Computed values

HfNbC2 [R-3m], (10-14) facet by RPBE (remark: on (10−14), N next to Hf, H to C) → energy of NH3's fragments side by side in RPBE 0.01 eV
Zn2AlO2N [Pca21] by HSE06 → calculated band gap 3.11 eV
LaCoAl4 [Pmma] by r2SCAN → density 4.68 g/cm³, energy above competing phases -3 meV/atom, cohesive energy 4.34 eV/atom, states at Fermi level 0.20 per eV per atom [measured: density = 4.61 g/cm³ (orthorhombic)]
Nb4W2Mo3 [P-3m1] by r2SCAN (remark: 64% if the elements aren't told apart) → share of the equilibrium shape on its main form of face 34 %
BaSiTeO6 [P312] by HSE06 → calculated least direct gap 5.50 eV
Pd2Ge [I4/mmm], (101) surface by r2SCAN → surface energy 0.96 J/m2
MgSb2(PO4)2(OH)2 [P1] by HSE06 with spin-orbit coupling → calculated band gap 4.84 eV
NiSi64 [R-3m], nickel-site indium by a hydrogen-like model (on r²SCAN's band mass) (remark: a hydrogen-like estimate) → defect's donor level, below the conduction-band bottom 0.05 eV, defect's deepest level, from the nearer band edge 0.05 eV